Simulation summary

Within the RPA on the spins' coupling (on r²SCAN+U's orbitals), CoC$_6$H$_2$O$_4$N$_2$·4H$_2$O [P-1] (remark: too small to rank the orders) is found to have a RPA ferromagnetic stabilization energy of 0.0 meV per magnetic atom.
SrOHF [P2$_1$/m] was studied in HSE06, where its theoretical band gap equals 6.1 eV.